Simulation summary

Task: estimate the BEEF-vdW on rescaled rev-vdW-DF2 geometries result for Si-terminated NiSi2(111) with one Ni atom 0.7 Å below the surface replaced by Pd (remark: the same calculation in rev-vdW-DF2 missed its lab check on pure metals).
Answer: energy to replace one nickel atom with palladium, using solid palladium and ferromagnetic solid nickel as reservoirs 0.55 eV and E_seg (vs. equivalent site 3.8 Å deep, negative when this site is preferred) -0.24 eV

Q: What does BEEF-vdW on rescaled rev-vdW-DF2 geometries give for Zr_Ti in the outermost atomic layer of Ti(0001) (remark: the same calculation in rev-vdW-DF2 missed its lab check on pure metals; magnetic, but relaxed without spin)?
A: The reaction energy ΔE for host + Zr(s) → Zr-substituted host + Ti(s) is -0.13 eV and the E_seg (vs. equivalent site 4.5 Å deep, negative when this site is preferred) is -0.33 eV.

Q: What does rev-vdW-DF2 give for Ga in place of one Ti atom 0.2 Å below the TiN(100) surface (remark: this method missed its lab check on pure metals)?
A: The E_subst for Ga replacing Ti, with μ(Ga) = E(GaH3, gas) − (3/2)E(H2, gas) and μ(Ti) = E(solid Ti) per atom is 2.36 eV and the E_seg (vs. equivalent site 4.2 Å deep, negative when this site is preferred) is -0.63 eV.

Q: What does rev-vdW-DF2 give for Zn_Si defect 0.5 Å beneath the Si/Ti-terminated (131) surface of C54 TiSi2 (indices refer to a cell with a < b < c) (remark: this method missed its lab check on pure metals)?
A: The reaction energy ΔE for host + Zn(s) → Zn-substituted host + Si(s) is 0.47 eV and the E_seg (vs. equivalent site 4.6 Å deep, negative when this site is preferred) is -0.60 eV.

Task: estimate the BEEF-vdW on rescaled rev-vdW-DF2 geometries result for one Ir atom replacing one Al atom 2.3 Å under the Al-terminated (001) face of theta-phase CuAl2 (remark: the same calculation in rev-vdW-DF2 missed its lab check on pure metals).
Answer: reaction energy ΔE for host + Ir(s) → Ir-substituted host + Al(s) -0.68 eV and E_seg (vs. equivalent site 4.7 Å deep, negative when this site is preferred) -0.03 eV

Q: What does rev-vdW-DF2 give for Si-terminated hexagonal MoSi2(10-11) with one Mo atom 1.2 Å below the surface replaced by H (including vacancy formation, with H sitting at the side of the vacancy) (remark: this method missed its lab check on pure metals; metastable, as the impurity lies lower away from the site)?
A: The substitution energy of H for Mo, H from gaseous ½ H2, Mo returned to solid Mo is 2.26 eV and the E_seg (vs. equivalent site 4.6 Å deep, negative when this site is preferred) is -1.17 eV.

Q: What does PBEsol on r2SCAN geometries give for Y_Ta substitutional defect in amorphous Ta40W35Si25 (averaged over sites) (remark: not checked against measurements; a learned potential made the glass; only 2 sites gave a value)?
A: The substitution energy relative to bulk Y and bulk Ta is 1.22 eV.

Task: estimate the RPBE on rescaled rev-vdW-DF2 geometries result for Rh substituting for one Mo atom 0.7 Å beneath the stepped Mo(321) surface (remark: the same calculation in rev-vdW-DF2 missed its lab check on pure metals).
Answer: reaction energy ΔE for host + Rh(s) → Rh-substituted host + Mo(s) -0.31 eV and E_seg (vs. equivalent site 4.0 Å deep, negative when this site is preferred) -0.78 eV

Task: estimate the RPBE on r2SCAN geometries result for Hf_Ta substitutional defect in amorphous TaC (averaged over sites) (remark: not checked against measurements; a learned potential made the glass).
Answer: substitution energy relative to bulk Hf and bulk Ta -0.52 eV

Task: estimate the rev-vdW-DF2 result for Br in place of one Si atom 0.7 Å below the Si/Ti-terminated TiSi(210) surface (axes b < c < a, Br relaxes off the site) (remark: this method missed its lab check on pure metals).
Answer: incorporation energy of Br in place of Si (Br supplied by gaseous HBr minus ½ H2, displaced atom going to crystalline Si) 0.07 eV and E_seg (vs. equivalent site 5.0 Å deep, negative when this site is preferred) -2.79 eV

Task: estimate the rev-vdW-DF2 result for Mg in place of one Ru atom 0.8 Å below the stepped Ru(10-15) surface (remark: this method missed its lab check on pure metals).
Answer: reaction energy ΔE for host + Mg(s) → Mg-substituted host + Ru(s) -0.92 eV and E_seg (vs. equivalent site 3.9 Å deep, negative when this site is preferred) -1.39 eV

Task: estimate the rev-vdW-DF2 result for As in place of one Ni atom 1.7 Å below the ferromagnetic Ni(100) surface (remark: this method missed its lab check on pure metals).
Answer: substitution energy ΔE_sub (As source: AsH3 gas minus 3/2 H2, Ni sink: bulk ferromagnetic Ni) -1.21 eV and E_seg (vs. equivalent site 5.2 Å deep, negative when this site is preferred) 0.13 eV